r2SCAN meta-GGA gives Si: silicon with 1 N and 1 H added, and 3 Si removed, in charge state −2, structure b8916f an energy from the start of -2.07 eV.
r2SCAN meta-GGA gives HfO2: polar orthorhombic HfO2 with 2 La and 2 H added, and 2 Hf and 1 O removed, in charge state −2, structure aad345 an energy from the start of -0.76 eV.